First-principles data

Calculations on the band of the O-H stretch of OH bonded to Si (2 modes per cell) at the reacting site before the step O-H* + SiPh(OMe)3 → O-SiPh(OMe)2* + MeOH on amorphous SiO2 with 4.1 OH per nm² (1.5 nm² cell) with r²SCAN+rVV10 (remark: such values missed their lab check in r2SCAN+rVV10; one small patch, and a learned potential made the glass) yield a harmonic wavenumber (intensity-weighted mean) of 3842 cm-1, an anharmonic wavenumber (Morse estimate) of 3657 cm-1 and a harmonic wavenumber with D in place of H of 2798 cm-1.
Calculations on the band of the Ge-Si stretch of SiH3 bonded to Ge (mixed with the motion of the slab's own bonds; one mode per cell) at the reacting site after the step SiH4(g) → SiH3* + H* (at two bonded surface atoms (bare Ge and bare Ge)) on otherwise H-covered Si(110) (1.3 nm² cell) with PBEsol (remark: the product may have lower forms) yield a harmonic wavenumber of 333 cm-1.
Calculations on the band of the antisymmetric deformation of CH3 bonded to N (4 modes per cell) at the reacting site after the step N-H* + SiMe2(NMe2)2 → N-SiMe2(NMe2)* + HNMe2 on β-Si3N4(0001) with 6.0 NH2 and 6.0 NH per nm² (1.5 nm² cell) with rev-vdW-DF2 (remark: such values missed their lab check in r2SCAN+rVV10; the product may have lower forms) yield a harmonic wavenumber (intensity-weighted mean) of 1442 cm-1.
Calculations on the band of the scissor of OH2 bonded to Hf (3 modes per cell) on hydroxylated m-HfO2(-111) with 2.3 terminal OH, 2.3 bridging OH and 2.3 adsorbed H2O per nm² (1.3 nm² supercell) with rev-vdW-DF2 (remark: such values missed their lab check in r2SCAN+rVV10) yield a harmonic wavenumber (intensity-weighted mean) of 1619 cm-1.
Calculations on the band of the twist of SiH2 bonded to two Ge (one mode per cell) at the reacting site before the step Cl* + H* → HCl(g) (with both atoms from the first of two neighbouring top atoms that aren't dimerised (SiH-Cl and SiH-H); each site atom also has an outer H) on otherwise H-covered Ge(001)-2×1, with its top layer of Si (2.6 nm² supercell) with PBEsol yield a harmonic wavenumber of 572 cm-1.
With HSE06 at r²SCAN's lattice, we obtain for C on O's site next to Ga on Al's site in alpha-Al2O3 (R-3c) (charge -1, C1 symmetry, local vibrational mode: the only one) (remark: its lab check passed, but had no case like this) a harmonic wavenumber of 974 cm-1.